1. KMgP3O9 (space group P-6c2), interstitial O: hybrid DFT (HSE06) (remark: further charges may be stable) (0/-2) level relative to the valence band maximum 2.89 eV, (0/-2) level's depth below the conduction band minimum 4.12 eV
2. V₃CuO₈ (space group P1̄), (001) surface, Cu termination above O, from the bulk band edges: DFT (r2SCAN) ionization potential 5.94 eV
3. Sr₃P₄ (space group Fdd2), S incorporated on the P sublattice, Wyckoff position 16b at (0.09, 0.17, 0.99): r2SCAN+rVV10 with HSE06 band edges N_unpaired (q = +1) 0.00, N_unpaired (q = 0) 1, N_unpaired (q = -1) 0.00
4. InSm₃S₆ (space group Pnnm), (010) surface, half a plane of In termination above S, from the bulk band edges: hybrid DFT (HSE06) (remark: 4f levels left out) electron affinity 5.03 eV
5. Ti3CrC2As2 (space group P3m1), (0001) surface, ending in half a plane of As over Ti and, on the other side, ending in half a plane of As over Cr: DFT (r2SCAN) mean surface energy γ 1.71 J/m^2, mean tensile surface stress τ (in-plane average) 3.6 N/m
6. shcherbinaite (vanadium pentoxide), F incorporated on the O sublattice, Wyckoff 4e, x = 0.25, y = 0.1, z = 0.49: r2SCAN+rVV10 with HSE06 band edges N_unpaired (q = +1) 0.00, N_unpaired (q = 0) 1
7. Ga₂Ba₄O₇ (space group P2₁/c), interstitial H: DD-RSH-CAM (+1/-1) level relative to the valence band maximum 4.64 eV, (+1/-1) level's depth below the conduction band minimum 1.92 eV
8. Li₂Mg₂S₃O₁₂ (space group Pbcn), Cl incorporated on the O sublattice, 8d site (0.06, 0.45, 0.64), growth conditions most favorable to the defect: r2SCAN with HSE06 band edges formation energy ΔEf with the Fermi level at the center of the bandgap 2.02 eV
9. GaMoTaTi (space group P4mm), (101) surface, half a plane of Mo termination above Ti: DFT (r2SCAN) workfunction 3.60 eV
10. In₂Mn₃Sb₃O₁₄ (space group C2/m), (110) surface, half a plane of O termination above O, from the bulk band edges: r2SCAN+U ionization potential 5.88 eV
11. SmCuO2 (space group R-3m), (11-20) surface, ending in SmCuO2 over SmCuO2: DFT (r2SCAN) displacement of surface samarium atoms away from the middle of the slab -0.18 angstrom, displacement of surface copper atoms away from the middle of the slab -0.18 angstrom, displacement of surface oxygen atoms away from the middle of the slab -0.13 angstrom
12. magnesium selenate (MgSeO₄) (space group Cmcm), F incorporated on the O sublattice, crystallographic site 8f, atomic coordinates (0, 0.24, 0.04): hybrid DFT (HSE06) (+1/0) level relative to the valence band maximum 2.64 eV, (+1/0) level's depth below the conduction band minimum 2.70 eV, (0/-1) level relative to the valence band maximum 2.77 eV, (0/-1) level's depth below the conduction band minimum 2.57 eV
13. 1T-TiSeS (space group P3m1): r2SCAN+rVV10 enthalpy of formation -1.41 eV atom⁻¹
14. strontium hydroxide (Sr(OH)₂) (space group Pnma), Li incorporated on the Sr sublattice: r2SCAN with HSE06 band edges (remark: further charges may be stable) ZPL energy for electron capture by the 0 charge state 4.09 eV, reorganisation energy λ for electron capture by a centre of charge 0 1.75 eV, mean phonon energy Eph for capture of an electron by the 0 charge state 106 meV, classical electron capture barrier ΔEb (initial charge 0) 0.78 eV, emission maximum assuming radiative electron capture by a center of charge 0 2.34 eV, FWHM at 300 K of the luminescence from electron capture by a centre of charge 0 1.03 eV
15. SnZnTb (space group P6₃/mmc), (101̄4) surface, Zn termination above Sn: DFT (r2SCAN) workfunction 4.15 eV
16. Pd₂BiO₄ (space group P1̄), (001) surface, Pd termination above BiO and, on the other side, BiO termination above O: DFT (r2SCAN) mean surface energy γ 1.16 J/m^2, mean tensile surface stress τ (in-plane average) 1.3 N/m